Calculated properties

We ran r2SCAN meta-GGA on cesium thallium chloride (Cs3TlCl6) (space group F-43m, #216) and found that its calculated bandgap energy is 2.41 eV.

When V2BeB6 (space group P6/mmm) is calculated with r2SCAN meta-GGA, the calculated bandgap energy is 0.00 eV.

When lead zirconium sulfide (PbZrS3) (space group Pnma, #62) is calculated with HSE06 hybrid DFT, the calculated bandgap energy is 2.02 eV.

When BaB2O3F2 (space group P31m, #157) is calculated with HSE06 hybrid DFT, the calculated bandgap energy is 8.96 eV.

When rubidium thallium sulfide (RbTlS) (space group Pnma, #62) is calculated with HSE06 hybrid DFT, the calculated bandgap energy is 2.34 eV.

When CdS2O7 (space group P1, #1) is calculated with r2SCANh, the calculated bandgap energy is 5.88 eV.

When lead nickel manganese oxide (Pb2NiMnO6) (space group R3, #146) is calculated with r2SCAN+U, the calculated bandgap energy is 0.30 eV.

We ran r2SCAN+rVV10 on lithium copper ruthenium fluoride (LiCuRuF6) (space group C2, #5) and found that its calculated bandgap energy is 0.17 eV.

When ordered LiI0.5Br0.25Cl0.25 (space group I-4, #82) is calculated with HSE06 hybrid DFT, the calculated bandgap energy is 5.49 eV.

We ran r2SCAN+rVV10 on cesium silver gold chloride (Cs2AgAuCl6) (space group P21, #4) and found that its calculated bandgap energy is 0.63 eV.

We ran DFT (PBE) on HfTaO3(BO3) (space group P21, #4) and found that its calculated bandgap energy is 3.49 eV.

When calcium thorium fluoride (CaThF6) (space group P-6m2, #187) is calculated with HSE06 hybrid DFT, the calculated bandgap energy is 7.83 eV.

When V2MoO8 (space group P1) is calculated with HSE06 hybrid DFT, the calculated bandgap energy is 3.45 eV.

We ran HSE06 hybrid DFT on rubidium cadmium arsenide (RbCd4As3) (space group R-3m, #166) and found that its calculated bandgap energy is 0.06 eV.

When CoO(OH) (space group R3m, #160) is calculated with r2SCAN meta-GGA, the calculated bandgap energy is 1.71 eV.

We ran DD-r2SCANH with spin-orbit coupling on cesium silver lanthanum chloride (Cs2AgLaCl6) (space group Fm-3m, #225) and found that its calculated bandgap energy is 6.87 eV.